formula & system & functional & ⟨r(Ce–O_phosphoryl)⟩ [Å] & mean Ce–OH bond length to the ligand's alcohol group [Å] & mean Ce–O(water) bond distance [Å] & no. of H-bonds donated to outer H₂O & number of solute–outer water hydrogen bonds with the solute as acceptor \\
\hline
[Ce(C$_2$H$_6$O$_7$P$_2$)(H$_2$O)$_6$]⁺(aq) & capped square antiprismatic, doublet, ligand bound by 1 alcohol OH and 2 phosphoryl O, protonated at coordinated alcohol O and phosphoryl O ×2; ligand, in any protonation state: 1-hydroxyethane-1,1-diphosphonate & B3LYP-D4/C-PCM with 12 explicit outer waters & 2.495 & 2.747 & 2.632 & 14 & 10 \\